According to WC, CrPdOSe (space group Pm) (+1.6% uniaxial strain along [001], other dimensions held) has a calculated band gap Eg of 0.00 eV.

At the LDA level, magnesium metasilicate (space group C2/m) shows an incompressibility of 152 GPa. As measured, MgSiO3 (akimotoite) has a bulk modulus of 212 GPa (adiabatic).